First-principles data

ScTi (P-3m1), superlattice period 4 + 4 / r2SCAN / calculated band gap E_g: 0.00 eV
Ti6ZnAl (Pm-3) / PET-OMAD-S (machine-learned potential) (remark: without LO-TO splitting) / ω_max(Γ): 302 1/cm
InGaSbAs (P4/nmm) / PET-MAD-S 1.6 (machine-learned potential) / enthalpy of formation: -0.01 eV per atom
MgY2HfO6 (R3) / vdW-DF2 / enthalpy of formation: -3.78 eV per atom
MgZn5S4Te2 (Cm) / PBEsol / V/N: 22.5 Å3/atom
TiMo3S2Se6 (P3m1) / rVV10 / incompressibility: 49 GPa
Ru2AlCu (R-3m) / HISS / V/N: 13.2 Å3/atom
HfNi4Ga (Cmmm) / PBEsol / incompressibility: 196 GPa